First-principles data

[r²SCAN] cubic O3Y2 (space group Ia-3, cubic), O-site N adjacent to Y-site Si (NO–SiY), charge 0, C1 symmetry, local vibrational mode: the 3rd highest of 4 (remark: its lab check passed, but had no case like this): Δω_harm (¹⁴N → ¹⁵N at the defect N) = -0.6 1/cm, harmonic vibrational frequency shift on substituting ³⁰Si for the defect's ²⁸Si = -7.2 1/cm, harmonic isotopic shift on replacing ¹⁶O with ¹⁸O at a site 1.72 Å from the defect's Si = -16.4 1/cm
[r²SCAN] diamond-cubic Ge (space group Fd-3m, cubic), substitutional Bi adjacent to substitutional C (BiGe–CGe), at the measured lattice, charge 0, C3v symmetry, local vibrational mode: the 2nd highest of 2 (remark: the cell may be too small; less sure, as it changed much with one k-point): Δω_harm (¹²C→¹³C at defect C) = -8.2 1/cm
[r²SCAN] wurtzite GaN (space group P63mc), Li on Ga's site next to Sn on Ga's site, charge -1, Cs symmetry, local vibrational mode: the 2nd highest of 9, mostly of atoms other than the defect's Li (remark: may lie within the host's longitudinal optical band): isotopic shift in harmonic frequency on replacing ¹⁴N with ¹⁵N at a site 2.04 Å from the defect's Li = -7.5 1/cm
[r²SCAN] zincblende AsGa (space group F-43m, cubic), Ga-site Mg adjacent to Ga-site Si (MgGa–SiGa), charge 0, Cs symmetry, local vibrational mode: the highest of 6: harmonic vibrational frequency shift on substituting ³⁰Si for the defect's ²⁸Si = -10.8 1/cm
[r²SCAN] zincblende InP (space group F-43m, cubic), P-site O adjacent to In-site Si (OP–SiIn), charge +2, Cs symmetry, local vibrational mode: the 4th highest of 7 found about its light atoms (remark: the defect has a further local mode, which wasn't calculated; may lie within the host's longitudinal optical band): Δω_harm (¹⁶O → ¹⁸O at the defect O) = -1.7 1/cm, harmonic vibrational frequency shift on substituting ³⁰Si for the defect's ²⁸Si = -2.1 1/cm